Simulation summary

formula & symmetry & case & method & remark & result & measured \\
\hline
SiSeS & I212121 & - & PBE+D3 & doubtful: it includes the strain energy of another functional's geometry & E$_{f}$ -0.57 eV atom⁻¹ & - \\
orthorhombic ordered Ga$_{0.8}$Al$_{0.2}$Sb & Imm2, orthorhombic & (100) facet, 4.4 Å film & DFT-r2SCAN & - & computed direct gap E$_{g}$,dir 1.512 eV & Ga0.8Al0.2Sb (alloy, F-43m): band gap 0.94 eV (300 K, cast ingot, p-type 8.6e17 to 2.8e18 cm-3, optical) \\
monoclinic Ga$_{5}$AlSb$_{6}$ & P2, monoclinic & neutral vacancy on the Ga sublattice (V$_{\mathrm{Ga}}$) (site 3 of 3), 24-atom cell, from the pure elements & LAK & doubtful: it includes the strain energy of another functional's geometry & E$_{f}$ 2.34 eV & - \\
monoclinic HfSiN$_{2}$O & Cc, monoclinic & - & DFT (LDA) & - & average bond length from Hf to its 4 closest atoms 2.036 Å & - \\
monoclinic ordered Mg$_{0.25}$Cd$_{0.75}$S & P2$_{1}$/m, monoclinic & (010) facet, 7.6 Å film & HSE06@PBE & - & CBM depth below vacuum 4.36 eV & - \\
trigonal GeSiCSn & P3m1, trigonal & (11$\bar{2}$0) facet, 7.4 Å film & PBEsol+D3 & - & ionization potential (IP) 4.61 eV & - \\
hexagonal TiMoS$_{2}$Se$_{2}$ & P$\bar{6}$m2, hexagonal & Sc substituting for Ti (Sc$_{\mathrm{Ti}}$), 1 in 4 & PET-OMat-S (machine-learned potential) & doubtful: it includes the strain energy of another functional's geometry & energy of substitution -0.11 eV & - \\
hexagonal ordered InTe$_{0.5}$Se$_{0.5}$ & P6$_{3}$mc, hexagonal & ultrathin sheet, 1 layer & DFT (LDA) & - & electron effective mass m* 0.16 mₑ & - \\